## tetragonal Zn$_2$CdMg$_2$Te$_5$ (space group No. 119)
PBEsol+D3 results
theoretical widest gap near the Fermi level: 1.412 eV
theoretical gap between filled and empty levels: 1.412 eV

## monoclinic CaGe$_2$O$_5$, niobium-on-germanium substitution ($\mathrm{Nb_{Ge}}$) (6-fold site), 1 in 8
DD-r²SCANH results
theoretical widest gap near the Fermi level: 3.252 eV
theoretical gap between filled and empty levels: 3.060 eV
net spin moment of the cell: 1 μB
largest spin moment on one atom: 0.548 μB

## triclinic InClBr$_2$ (space group No. 1), tellurium-on-chlorine substitution ($\mathrm{Te_{Cl}}$) (site 2 of 2), 1 in 8
HSE06+D3(BJ) results
remark: doubtful
theoretical widest gap near the Fermi level: 1.690 eV

## In3GaP3As (space group Amm2), Zn substituting for Ga, 1 in 4
r²SCAN results
theoretical widest gap near the Fermi level: 0.925 eV
theoretical gap between filled and empty levels: 0.000 eV

## cubic CoLiC$_4$O$_4$ (space group No. 215), boron-on-carbon substitution ($\mathrm{B_{C}}$), 6.25% B
HSE06 results
remark: doubtful
theoretical widest gap near the Fermi level: 2.352 eV

## tetragonal Si$_5$CGe$_4$ (space group No. 82), neutral antisite silicon on the germanium sublattice ($\mathrm{Si_{Ge}}$), 40-atom cell
LAK results
theoretical widest gap near the Fermi level: 1.156 eV
theoretical gap between filled and empty levels: 1.156 eV

## Al4P3As (space group Pmm2), Ga substituting for Al (next to 4 P), 1 in 16
HSE06 results
theoretical widest gap near the Fermi level: 2.056 eV
theoretical gap between filled and empty levels: 2.056 eV

## SbSeCl, iodine-on-chlorine substitution ($\mathrm{I_{Cl}}$) in a sheet, 1 in 12
PBEsol results
theoretical widest gap near the Fermi level: 1.235 eV
theoretical gap between filled and empty levels: 1.235 eV